First-principles data

We ran PBEsol ΔSCF on r2SCAN+rVV10 geometries on a surface Ta atom (bonded to 2 H and 10 Ta, and to S of the adsorbate; 0.1 Å above the adsorbate-free surface's top heavy atom) beside reacted H2S (split into S (on Ta) and 2 × H (on Ta)) on adsorbate-free Ta(110) (adsorption density 0.81 nm⁻²) (remark: other products may be lower) and found that its Ta 4f7/2 binding energy (referenced to the Fermi level, calibrated to one measured line) is 22.28 eV and its Ta 4f7/2 binding energy shift relative to the substrate peak is 0.71 eV.
When a Ta atom (bonded to 5 O, and to O of the surface) of intact adsorbed Ta(OMe)5 on α-cristobalite SiO2(101) with 4.9 single silanols per nm² (coverage 0.61 per nm²) is calculated with PBEsol ΔSCF on r2SCAN+rVV10 geometries (remark: its lab check passed, but had no case like this; its calibration, in a metal, may not carry over; less sure for a transition metal in a compound), the E_B(Ta 4f7/2) (adsorbate-free surface E_vac = 0, calibrated to one experimental line) is 30.77 eV.
When a Ta atom (bonded to 4 N, and to Si of the surface) of intact adsorbed Ta(NtBu)(NEt2)3 on bare (100)-oriented silicon surface with asymmetric dimers in a primitive (2×2) pattern (adsorption density 0.42 nm⁻²) is calculated with PBEsol ΔSCF on r2SCAN+rVV10 geometries (remark: its lab check passed, but had no case like this; its calibration, in a metal, may not carry over; at best metastable, as a reacted form is lower; less sure, as electrons probably drifted into a level that the hole pulls down; less sure for a transition metal in a compound), the E_B(Ta 4f7/2) (adsorbate-free surface E_vac = 0, calibrated to one experimental line) is 29.18 eV.